DFT results

According to r²SCAN, MgZrIrAl (F-43m) (remark: signs depend on the cell's orientation) has a piezoelectric stress coefficient (e14) of 1.28 C/m².